Compound	Space group	Functional	Formation enthalpy [eV/atom]
Cd₄S₃Se	P3m1	DFT (PBE)	-0.6